Calculated properties

Crystal  Case  Functional  Remark  net growth per cycle (GPC) of Ir at 300 °C [atoms/nm²]
thermal atomic layer deposition of iridium on Ir(211) from alternating pulses of Ir(hfac)(CO)$_{2}$ and Si$_{2}$H$_{6}$  doses: 10 Pa for 2 s then 100 Pa for 10 s, with 5 s purges, hfac: hexafluoroacetylacetonate  a mean-field microkinetic model on optB88-vdW//rev-vdW-DF2 (worse than guessing on published processes)  this model missed its lab check; every site acts as a step edge in the model; the precursor already loosens a ligand as it lands; the model has no sink for the precursor's carbon, so any that stays limits growth; no growth of Ir, with solid Ir3Si4 favoured; that may be false, as this functional puts deposition too far uphill  0.00